Computed values

crystal  space group  method  remark  E_form [eV per atom]
As1 Cu1 O4  #82  DFT-PBEsol  doubtful: two programs disagree under PBEsol  -0.82
Hg2SnSiAs4  I-4  DFT (r2SCAN)  -  -0.05
Ba1 Mg2 O3  #71  optB86b-vdW  -  -2.88
Cs4 H1 I1 Te1  #107  PBEsol+D3(BJ)  -  -1.07
Al2 Ga1 In1 Sb4  #38  PET-MAD-S 1.6 (machine-learned potential)  -  -0.23
C1 Si1 Ti1 V1  #25  DFT (r2SCAN)  -  -0.33
Mg1 Pb1 Sn2 Te4  #10  PET-OMAD-S (machine-learned potential)  -  -0.42
Ag1 As2 In3 S2  #115  optPBE-vdW  -  -0.35